- rhombohedral Ir<sub>4</sub>Ge<sub>3</sub>Sb<sub>6</sub>Te<sub>3</sub> [R-3, No. 148], temperature: 300, doping: 20: DFT (r2SCAN) complexity factor with 10²⁰ electrons per cm³ at 300 K 1.4, ratio of the best axis's peak power factor with electrons at 300 K to the worst axis's at that doping 1.4, complexity factor with 10²⁰ holes per cm³ at 300 K 0.4, ratio of the best axis's peak power factor with holes at 300 K to the worst axis's at that doping 1.1